Computed values

crystal & space group & case & method & computed band gap [eV] \\
\hline
La₈Bi₂Te₄SeS & No. 12 & - & HSE06 & 0.00 \\
SnHg₃S₄ & No. 215 & - & CAM-B3LYP+SOC & 3.35 \\
1:2 ordered perovskite Ba₃CoTa₂O₉ & - & - & PBEsol & 0.00 \\
Ca2Cu2ZnO2S2 & I4/mmm & +3% biaxial strain in the (100) plane & HSE06 & 2.13 \\
InAl₂B₂As₅ & No. 5 & Cm-ordered, unlike-pair fraction 53% & r2SCAN & 0.61 \\
Ga₂S₂Te & No. 109 & biaxially strained by -3% in the (110) plane, cell otherwise fixed & AM05 & 2.03 \\
Au₂ZnSiSe₄ & No. 31 & - & mTASK & 2.08 \\
Y3ScPt4Ag4 & Cm & +3.6% uniaxial strain along [100] & HSE06 & 0.00 \\
In4NPBi2 & P3m1 & - & HSEsol & 0.00 \\
TlRuCrO₆ & No. 149 & - & TM & 0.00 \\
Pt₂Ni₂AgRu₃ & No. 107 & at the lattice parameters of Pt₂Ni₂CuRu₃ & HSE06 & 0.00 \\
La₃Ni₂S₆ & No. 139 & (001) plane strained biaxially by -1.2% & HSE06 & 0.00 \\